First-principles data

Q: What does harmonic transition-state theory on optB88-vdW//rev-vdW-DF2 give for the reaction MoF5* + BH2* → MoF4* + BH2F* on Mo(110) (remark: the same calculation in rev-vdW-DF2 missed its lab check on barriers; the saddle is only one stage's, and another may be higher; DFT didn't follow the whole path)?
A: The log10(k_f/s⁻¹) at 200 °C, per site at unit coverages is 4.2, the log10(k_f/s⁻¹) at 300 °C, per site at unit coverages is 5.7, the log10(k_f/s⁻¹) at 400 °C, per site at unit coverages is 6.7 and the base-10 logarithm of the per-site reverse rate constant in s⁻¹ at 300 °C and unit coverages is 3.3.

Q: What does harmonic transition-state theory on RPBE//rev-vdW-DF2 give for the reaction H2* → 2 H* on Si-terminated tetragonal MoSi2(112) precovered with 9.7 H per nm² (1.24 nm² cell) (remark: the barrier may be too high, as the path starts above the reactants' lowest state; the surface itself rearranges; the layer rearranges into a higher form than its reference, and a lower one may exist; DFT didn't follow the whole path)?
A: The log10(k_1/s⁻¹), forward step, T = 200 °C is -6.3, the log10(k_1/s⁻¹), forward step, T = 300 °C is -3.4, the log10(k_1/s⁻¹), forward step, T = 400 °C is -1.4 and the log10 of the reactive sticking probability at 300 °C, assuming no blocking by the layer is -15.7.

Q: What does harmonic transition-state theory on RPBE//rev-vdW-DF2 give for the reaction Ru(PhEt)(chd)* → Ru(chd)* + PhEt* on Ru(0001) precovered with 1.3 PhEt per nm² (1.59 nm² cell, PhEt: ethylbenzene, chd: 1,3-cyclohexadiene) (remark: the saddle is mainly another motion than the bond's breaking; may be too fast, as any rise to the separated fragments isn't counted; the reactant is unbound in this method, so this means little)?
A: The log10(k_1/s⁻¹), forward step, T = 200 °C is -2.9, the log10(k_1/s⁻¹), forward step, T = 300 °C is 0.0 and the log10(k_1/s⁻¹), forward step, T = 400 °C is 2.0.

Q: What does harmonic transition-state theory on RPBE//rev-vdW-DF2 give for breakdown of CH₂NC already adsorbed on copper (111) into CH₂* and CN*?
A: The log10(k_1/s⁻¹), forward step, T = 200 °C is -2.2, the log10(k_1/s⁻¹), forward step, T = 300 °C is 0.4, the log10(k_1/s⁻¹), forward step, T = 400 °C is 2.3 and the base-10 logarithm of the per-site reverse rate constant in s⁻¹ at 300 °C and unit coverages is 3.2.

Q: What does harmonic transition-state theory on r2SCAN+rVV10//rev-vdW-DF2 give for cyclo[CH(O)CHCHCHCH]_ads → cyclo[CCH(O)CHCHCH]_ads + H_ads at the rhodium (211) surface (remark: the same calculation in rev-vdW-DF2 missed its lab check on barriers; the slab's lower magnetic state isn't used)?
A: The log10(k_1/s⁻¹), forward step, T = 200 °C is 8.9, the log10(k_1/s⁻¹), forward step, T = 300 °C is 9.6, the log10(k_1/s⁻¹), forward step, T = 400 °C is 10.1 and the base-10 logarithm of the per-site reverse rate constant in s⁻¹ at 300 °C and unit coverages is 7.2.

Task: estimate the harmonic transition-state theory on rev-vdW-DF2 result for C₂H₅* dissociation to CH₃* + CH₂* on Al₃Ti(110)-Al (remark: this method missed its lab check on barriers).
Answer: log10(k_1/s⁻¹), forward step, T = 200 °C -3.5, log10(k_1/s⁻¹), forward step, T = 300 °C -0.7, log10(k_1/s⁻¹), forward step, T = 400 °C 1.4 and base-10 logarithm of the per-site reverse rate constant in s⁻¹ at 300 °C and unit coverages -1.0

Q: What does harmonic transition-state theory on RPBE//rev-vdW-DF2 give for the reaction SiH3OC(CF3)(CHC(CF3)(O))* → SiH2OC(CF3)(CHC(CF3)(O))* + H* on Ir(211) (remark: it probably has a faster way to split; the saddle is mainly another motion than the bond's breaking)?
A: The log10(k_1/s⁻¹), forward step, T = 200 °C is 12.4, the log10(k_1/s⁻¹), forward step, T = 300 °C is 12.4, the log10(k_1/s⁻¹), forward step, T = 400 °C is 12.4 and the reactive sticking coefficient at 300 °C (log10) is -0.8.

Q: What does harmonic transition-state theory on optB88-vdW//rev-vdW-DF2 give for the reaction ring-C6* → chain-C6* on Ni/Si-terminated NiSi(111) (chain-C6: a chain of bare carbon atoms, ring-C6: a ring of bare carbon atoms) (remark: the same calculation in rev-vdW-DF2 missed its lab check on barriers; the surface itself rearranges)?
A: The log10(k_1/s⁻¹), forward step, T = 200 °C is -8.1, the log10(k_1/s⁻¹), forward step, T = 300 °C is -4.2, the log10(k_1/s⁻¹), forward step, T = 400 °C is -1.4 and the base-10 logarithm of the reverse reaction rate constant in s⁻¹ at 300 °C is 1.5.

Q: What does harmonic transition-state theory on rev-vdW-DF2 give for bond scission in adsorbed SiClOC(CH₃)(CHC(CH₃)(O)) yielding the adsorbates SiOC(CH₃)(CHC(CH₃)(O)) and Cl on the Si-terminated (011) facet of PtSi (cell edges b < a < c) (remark: this method missed its lab check on barriers)?
A: The log10(k_1/s⁻¹), forward step, T = 200 °C is 8.1, the log10(k_1/s⁻¹), forward step, T = 300 °C is 8.9, the log10(k_1/s⁻¹), forward step, T = 400 °C is 9.4 and the base-10 logarithm of the per-site reverse rate constant in s⁻¹ at 300 °C and unit coverages is 8.6.

Q: What does harmonic transition-state theory on r2SCAN+rVV10//rev-vdW-DF2 give for the reaction Al(N(CH3)2)2Br* → Al(N(CH3)2)Br* + N(CH3)2* on Al/Sc-terminated Al3Sc(111) (remark: the same calculation in rev-vdW-DF2 missed its lab check on barriers)?
A: The log10(k_1/s⁻¹), forward step, T = 200 °C is 6.5, the log10(k_1/s⁻¹), forward step, T = 300 °C is 7.7, the log10(k_1/s⁻¹), forward step, T = 400 °C is 8.5, the base-10 logarithm of the per-site reverse rate constant in s⁻¹ at 300 °C and unit coverages is 7.5 and the reactive sticking coefficient at 300 °C (log10) is 0.0.

Q: What does harmonic transition-state theory on r2SCAN+rVV10//rev-vdW-DF2 give for the reaction Mo(N(CH3)2)4(NH2)* → Mo(N(CH3)2)4(NH)* + H* on Mo/N-terminated β-Mo2N(001) (remark: the same calculation in rev-vdW-DF2 missed its lab check on barriers; may include the slab's own magnetism)?
A: The log10(k_1/s⁻¹), forward step, T = 200 °C is -2.0, the log10(k_1/s⁻¹), forward step, T = 300 °C is 0.6 and the log10(k_1/s⁻¹), forward step, T = 400 °C is 2.5.

Q: What does harmonic transition-state theory on r2SCAN+rVV10//rev-vdW-DF2 give for SiCl₂F₂(ads) → SiClF₂(ads) + Cl(ads) on C54-TiSi₂(131) (Si/Ti termination, a < b < c) (remark: the same calculation in rev-vdW-DF2 missed its lab check on barriers)?
A: The log10(k_1/s⁻¹), forward step, T = 200 °C is 10.2, the log10(k_1/s⁻¹), forward step, T = 300 °C is 10.6, the log10(k_1/s⁻¹), forward step, T = 400 °C is 10.9, the base-10 logarithm of the per-site reverse rate constant in s⁻¹ at 300 °C and unit coverages is -9.7 and the reactive sticking coefficient at 300 °C (log10) is -0.1.